Simulation summary

crystal, space group, system, functional, "d_min(Ga–Se), q = +1 [Å]", "distance of the Ga atom from the lattice site, charge +1 [Å]", "d_min(Ga–Se), q = 0 [Å]", "distance of the Ga atom from the lattice site, charge 0 [Å]", "d_min(Ga–Se), q = -1 [Å]", "distance of the Ga atom from the lattice site, charge -1 [Å]"
cristobalite-like GeSe₂, #122, gallium-on-germanium substitution, r2SCAN+rVV10, 2.30, 0.80, 2.38, 0.16, 2.40, 0.01